Simulation summary

compound; symmetry; system; functional; lattice energy at the HSE06+TS level [kJ mol⁻¹]
BF3; P63/m; scheme: MBD, parts: molecules; HSE06+TS (on r2SCAN+D3's structures); 21.4